Calculated properties

ωB97M-V/SMD//B3LYP-D4 run on the transition state in the aqueous oxidation of the Ge-H bond of GeH2(GeH3)-H (a cluster model of germanium) by ClO⁻, 3 further explicit waters, etchant at 1 mol/L, one-step oxidation; at this point: Ge-O forms, H-O forms, Ge-H breaks and O-Cl breaks finished: WBI(Ge–H_leaving) = 0.63, IAO partial charge of the central Ge = 0.28 e, IAO charge on the leaving H = 0.06 e, WBI(Ge–O, forming) = 0.14
RPBE on r²SCAN geometries run on WC in P-6m2, dissolved Cr, rich limits set by the pure elements or spontaneous vacancies, ignoring other compounds (remark: not checked against measurements) finished: equilibrium interstitial diffusion activation energy Q in the W-rich limit, measured from its lowest-energy site = 9.46 eV, equilibrium interstitial diffusion activation energy Q in the C-rich limit, measured from its lowest-energy site = 9.86 eV
TASK run on N on O's site near the interface of SiO2 on Si(001), a-SiO₂ side, 1.3 Å from interface 2, site with 2 Si nearest neighbors (remark: one site in one model; one charge is only metastable; includes a wider rearrangement of the stack; the same calculation in HSE06 missed its lab check) finished: ε(+1/0) − E_VBM, Si = -0.68 eV, ε(0/-1) − E_VBM, Si = -0.63 eV
HSE run on hexagonal GaN, Ca–F complex (Ca(Ga)–Fᵢ), ground-state configuration in each charge state (remark: not checked against measurements) finished: ε(-1/-2) − E_VBM at ΔV/V = -1.5% (hydrostatic) = 1.362 eV, ε(-1/-2) − E_VBM at ΔV/V = +1.5% (hydrostatic) = 1.315 eV, Fermi level above EV at which the stable charge state changes between -1 and -2, with -2% biaxial strain in the (001) plane = 1.331 eV, Fermi level above EV at which the stable charge state changes between -1 and -2, with +2% biaxial strain in the (001) plane = 1.204 eV, CTL (-1/-2) from the valence band edge at -1% strain, [100] uniaxial loading, most favourable orientation = 1.296 eV, CTL (-1/-2) from the valence band edge at +1% strain, [100] uniaxial loading, most favourable orientation = 1.310 eV
LAK on r²SCAN geometries run on SiGe (space group F-43m) doped with Zn to 1.5×10²¹ cm⁻³ (6.25% substitution of Si), ordered-alloy model without spin-orbit coupling, periodic arrangement of neutral dopant atoms, undoped bulk r2SCAN cell dimensions (remark: not checked against measurements; the band is ill-defined at some k-points) finished: Bloch character of the unfolded band at the Fermi energy = 53 %, relative Zn weight in the band's Fermi-surface states = 8.0 %, host band weight on the substitution site before doping (at the Fermi surface) = 2.6 %
GGA-PBEsol run on layered hexagonal phase of GaN containing lithium at 8.33% and phosphorus at 8.33% of the cation sites, constrained to stay flat, cell and ions relaxed to zero stress, single Ga₄₀Li₄P₄N₄₈ SQS cell (remark: not checked against measurements) finished: unit-cell parameter a = 3.297 Å, lattice parameter c = 4.607 Å
r²SCAN-D4//ωB97X-D3(BJ) run on the reactant complex of the gas-phase insertion MoF5 + SiF2 → Mo(SiF3)F4, doublet (remark: not checked against measurements) finished: relative enthalpy at 298 K (vs. separated reactants) = -67.7 kJ/mol
r²SCAN+rVV10//rev-vdW-DF2 run on SiHI₂ on Si-terminated TaSi₂(101̄2) with 3.9 preadsorbed N(CH₃)₂ per nm², surface cell area 1.53 nm² (remark: the same calculation in rev-vdW-DF2 missed its lab check on clean surfaces; the layer rearranges into a higher form than its reference, and a lower one may exist; an adsorbed state may be short-lived) finished: shift in adsorption energy vs. the clean surface (positive if weaker) = 1.10 eV
HSE06 on r²SCAN geometries run on GaAs (F-43m) at a substitutional Sn doping level of 6.9×10²⁰ cm⁻³ (As-site dopant fraction x = 3.12%), without spin-orbit coupling, periodic arrangement of neutral dopant atoms, undoped bulk r2SCAN cell dimensions (remark: not checked against measurements) finished: depth of the Fermi level below the VBM = 0.195 eV, Fermi level position below the conduction band minimum = 1.318 eV
transition-state theory on r²SCAN+rVV10 run on hydroxylated monoclinic HfO2(001), with 7.6 bridging OH per nm², reaction O-H* + O-AlMe(OiPr)* → (O)2Al(OiPr)* + CH4 (later ligand exchange; following O-H* + AlMe2(OiPr) → O-AlMe(OiPr)* + CH4; the grafted Al is bonded to two O and one OH of the surface), 1.06 nm² cell (remark: this method missed its lab check on barriers) finished: log₁₀ k at 100 °C (barrier crossing, k in s⁻¹) = 1.6, log₁₀ k at 200 °C (barrier crossing, k in s⁻¹) = 4.1, log₁₀ k at 300 °C (barrier crossing, k in s⁻¹) = 5.6, log₁₀ k at 400 °C (barrier crossing, k in s⁻¹) = 6.8
GGA-PBEsol run on (101)-oriented alpha-cristobalite SiO₂ with 4.9 Q3 Si-OH surface sites per nm², band of the Si-O stretch of OH bonded to Si (mixed with the motion of the slab's own bonds; bend of OH bonded to Si; the higher in wavenumber of 2 such; 4 modes per cell) at the reacting site before the step Ga-O-H* + HfCl4 → Ga-O-HfCl3* + HCl (earlier: GaMe3 binds at O-H and loses Me as CH4, then H2O replaces the grafted group's Me with OH, releasing CH4 (twice)), cell area 1.6 nm² (remark: another conformer than in r2SCAN+rVV10) finished: bond length averaged over the stretching bonds = 1.635 Å
DD-r²SCAN run on 4H-SiC, Mg–O complex (Mg(Si)–Oᵢ), ground-state configuration in each charge state (remark: not checked against measurements) finished: lowest eigenvalue of the elastic dipole tensor in charge state 0 (positive for lattice expansion) = 13.9 eV, intermediate eigenvalue of the elastic dipole tensor in charge state 0 (positive for lattice expansion) = 18.8 eV, largest principal value of the elastic dipole tensor in charge state 0 (positive for lattice expansion) = 36.7 eV
RPBE//rev-vdW-DF2 run on the reaction ZrF4(g) + 4 SiH4(g) → ZrSi2(s) + 2 SiF2(g) + 8 H2(g) (remark: this method missed its lab check, putting depositions too far uphill) finished: reaction energy (electronic) = 2.80 eV, reaction Gibbs energy at 200 °C with all gaseous species at partial pressures of 1 bar = -0.18 eV, reaction Gibbs energy at 300 °C with all gaseous species at partial pressures of 1 bar = -0.74 eV, reaction Gibbs energy at 400 °C with all gaseous species at partial pressures of 1 bar = -1.31 eV
r²SCAN+rVV10 run on GeS₂ glass, reaction S-S + CH3OH → S-OCH3 + H-S of one molecule with one S-S bond, typical single bond, r = 2.05 Å, attacked S (1 S, 1 Ge), leaving S (1 S, 1 Ge, 101° to the bond) (remark: this method missed its lab check on reaction energies; a learned potential made the glass) finished: reaction energy relative to the gas-phase molecule and the pristine glass (negative = exothermic) = 0.71 eV
HSE run on diamond cubic Si in Fd-3m, vacancy of Si next to interstitial Li, charge +1, spin 1, about C3v symmetry, nucleus: Li with 3 Si at 2.48 to 2.49 Å, part of the defect, 2.48 Å from the atom with the most spin finished: ⁷Li isotropic hyperfine coupling constant = 26.6 MHz, ⁷Li dipolar hyperfine coupling T (A∥ = a_iso + 2T) = -2.78 MHz, ⁷Li quadrupole coupling constant (QCC) = -0.11 MHz, Voronoi spin population of the atom = 0.315 electrons, site-projected net spin of s character (PAW sphere) = 0.006 electrons, p-orbital spin population in the atom's PAW sphere = 0.027 electrons
r²SCAN run on amorphous mixed oxide of indium, gallium and zinc in the atomic proportions 3:1:1, Zn atom (bonded to 4 O; 2.20 Å from the defect) at an O vacancy holding one H (charge -1; as H on metal; the missing O was bonded to 3 In and 1 Zn; nearest metals In at 2.0 Å, Zn at 2.2 Å, In at 2.3 Å, In at 2.3 Å and Ga at 3.0 Å) (remark: such values missed their lab check; a learned potential made the glass; it may ionize in a larger cell; metals trap two of the electrons, and in HSE06 such forms are almost never as stable as charge +1; includes a lasting rearrangement of the glass) finished: nuclear quadrupole coupling constant C_Q of ⁶⁷Zn = -27.1 MHz, EFG asymmetry parameter η = 0.83
RPBE run on diffusion of the interstitial B along the Σ9 (221)[1-10] symmetric tilt grain boundary in CsCl-type RuAl (remark: not checked against measurements; some host atoms leave their sites in the lowest form) finished: ΔEm ([11̄0]) = 1.77 eV, ΔEm ([114̄]) = 2.28 eV, minimum migration barrier over directions, relative to the bulk value = 0.47 eV, migration barrier in the easiest direction minus the bulk's, plus the segregation energy = -1.10 eV
RPBE on rescaled r²SCAN geometries run on hexagonal NbB₂ in P6/mmm, F hopping between interstitial positions (remark: not checked against measurements; the real crystal is probably full of vacancies, unlike this ideal one) finished: migration energy Em within the (001) plane excluding ZPE = 0.40 eV, diffusion barrier in the (001) plane with r2SCAN zero-point correction = 0.38 eV
PBEsol on rescaled r²SCAN geometries run on cubic AlNb₃ in Pm3̄n, freestanding 1.76-nm-thick (100)-oriented thin film, 13 atomic layers thick, two Al/Nb-terminated surfaces, T = 300 K, current parallel to the more resistive in-plane <100> axis (remark: not checked against measurements; functionals differ widely on its moments) finished: width-normalised ballistic conductance for a chemical potential shift of -0.2 eV = 10.6 G₀/nm, width-normalised ballistic conductance for a chemical potential shift of -0.1 eV = 9.97 G₀/nm, width-normalised ballistic conductance for a chemical potential shift of +0.1 eV = 9.84 G₀/nm, width-normalised ballistic conductance for a chemical potential shift of +0.2 eV = 10.7 G₀/nm
HISS run on oxygen-vacancy–sulfur complex near the interface of an amorphous HfO₂ film on amorphous In₂O₃, distance from interface 1 into the amorphous In₂O₃: 2.4 Å (remark: one site in one model; one charge is only metastable; the glass itself may hold the carrier; includes a wider rearrangement of the stack; its depth differs with its charge; the same calculation in HSE06 missed its lab check) finished: trap energy ET − EV for the +2/+1 transition, with respect to the a-In₂O₃ valence band = 3.45 eV
HISS run on oxygen-vacancy–fluorine complex near the interface of an amorphous Al₂O₃ film on amorphous SiO₂, distance from interface 1 into the amorphous Al₂O₃: 5.2 Å (remark: one site in one model; a metastable level in HSE06; the same calculation in HSE06 missed its lab check) finished: trap energy ET − EV for the 0/-1 transition, with respect to the a-Al₂O₃ valence band = 5.30 eV
HSE run on interstitial H near the interface of orthorhombic HfO2(100) on amorphous SiO2, 6.1 Å into the orthorhombic HfO2 from interface 2, bonded to 1 O at charge +1, bonded to 2 Hf at charge -1, Fermi level at the VBM of orthorhombic HfO2, against H2 molecules (remark: one site in one model; the H stays a proton, with its electrons on the stack's own atoms; not checked against measurements) finished: ΔHf (q = 0) = 2.79 eV
r²SCAN+rVV10 run on bare Mo(110) surface, band of the symmetric Si-F stretch of F bonded to Mo and Si (one mode per cell) at the reacting site before the step F* + SiF3* → SiF4 (earlier: SiF4 dissociates at its bond to F), cell area 1.1 nm² finished: bond length averaged over the stretching bonds = 1.669 Å, bond-parallel Cartesian force constant k∥ between the two bonded atoms = 16.9 eV/Å²
ωB97M-V/SMD//B3LYP-D4 run on aqueous oxidation of the Si-H bond of Si-H at a corner of a ten-atom cage cut from silicon and capped with H, as on a (111) face (a cluster model of silicon) by H2O2 with HCl, one-step oxidation by 1 molar preassociated etchant with 3 added explicit waters (remark: this method missed its lab check) finished: E_elec(RC) rel. to isolated reactants = -20.9 kJ/mol, ΔE_elec of the product complex vs. separated reactants = -450.2 kJ/mol
r²SCAN + Landauer transport run on Ag substituting for Al at the Σ3 (111)[1-10] symmetric tilt grain boundary in CsCl-type NiAl, 7.04 solute atoms per nm² (remark: this method missed its lab check on pure metals' clean boundaries; may not be converged) finished: solute contribution to the specific grain boundary resistance = 0.125 fΩ m², area-specific resistance = 0.825 fΩ m², mean electron reflectivity = 47.1 %, Landauer conductance per unit area = 0.5712 ×10¹⁵ S/m²
HSE run on N vacancy near the Si₃N₄-on-Si(001) interface after H addition to the defect, distance from interface 1 into the amorphous Si₃N₄: 2.1 Å (remark: one site in one model; one charge is only metastable; includes a wider rearrangement of the stack; its rebonding leaves an atom further out short of a bond; the defect moves or rebonds away from this site; its depth differs with its charge; this method missed its lab check) finished: ε(-1/-2) − E_VBM, Si = 1.51 eV
HSE06 on r²SCAN geometries run on a-InZnO (In:Zn = 1:2), Zn atom (bonded to 4 O; 3.41 Å from the defect) at an O vacancy (charge 0; the missing O was bonded to 1 In and 2 Zn; nearest metals Zn at 1.6 Å, Zn at 1.6 Å, In at 1.9 Å, Zn at 3.3 Å and Zn at 3.4 Å) (remark: such values missed their lab check; a learned potential made the glass) finished: nuclear quadrupole coupling constant C_Q of ⁶⁷Zn = -27.9 MHz
r²SCAN run on amorphous In-Ga-Zn oxide (In:Ga:Zn = 1:1:2), Zn atom (bonded to 4 O; 3.85 Å from the defect) at interstitial H (charge -1; as H on metal; nearest metals Zn at 1.6 Å, In at 1.9 Å, Ga at 2.5 Å, Ga at 3.0 Å and Ga at 3.4 Å) (remark: not checked against measurements; a learned potential made the glass; usually not the lowest form at this charge; includes a lasting rearrangement of the glass; without the cell's charged background, about 0.2 eV higher per unit of positive charge; with the core hole its sign may differ) finished: ΔEB(Zn 1s, initial state) with respect to the pristine-film Zn average = 0.21 eV, change in the atom's initial-state Zn 1s binding energy on introducing the defect = 0.11 eV
r²SCAN+rVV10 run on Mg-substituted polar orthorhombic ZrO₂ with Mg on 6.25% of cation sites and 3.12% of the O sites vacant to compensate it, Zr₃₀Mg₂O₆₂ SQS (one configuration), (001) film strained biaxially by +2%, collective polarization reversal, anions crossing the cation planes, Pbcm-mediated (remark: not checked against measurements; includes an atom's hop to another site) finished: polarization switching barrier = 159.1 meV per formula unit, ΔE between final and initial polarization states, E_final − E_initial, with dopants kept on their original sites = 20.8 meV per formula unit, Psp (half the switching charge along c) = 73.3 μC cm⁻²
HSE06 on r²SCAN geometries run on ZrO₂(1̄11) (monoclinic), bare then modified, O ⟶ 2 Cl at 0.8 nm⁻², recoil ejection of Cl from the surface, Cl atom 0.16 Å below the topmost atom, with 2 Cl-Zr bonds to the surface, recoil along the outward surface normal, 1.33 nm² cell, 0 K (remark: not checked against measurements) finished: unrelaxed removal energy of neutral Cl (all atoms fixed) = 5.40 eV
r²SCAN+rVV10 run on slab model of the orthorhombic Pca21 Hf₀.₅Zr₀.₅O₂ (100) surface (free-standing, 6 cation layers), c-axis polar, Hf and Zr planes alternating, 1×2 supercell, no adsorbates, 1 Be replacing Hf plus 1 O vacancy per 51 Å² cell, dopants in the mid-film layers (remark: not checked against measurements; the doped film is only metastable; the k-mesh can miss a band edge) finished: E_vac − E_VBM at the face with the higher vacuum level before doping = 7.59 eV, IP at the lower-vacuum-level face (pre-doping) = 6.78 eV, EA of the face with the higher vacuum level before doping = 4.36 eV, electron affinity at the face with the lower vacuum level before doping = 3.55 eV, theoretical band gap (counting any surface states) = 3.23 eV
binary-encounter-Bethe (BEB) theory on G0W0 levels//ωB97X-D3(BJ) run on gaseous Se(SiH3), name: (silyl)selenium (remark: not checked against measurements) finished: electron energy at the ionization cross section maximum = 56 eV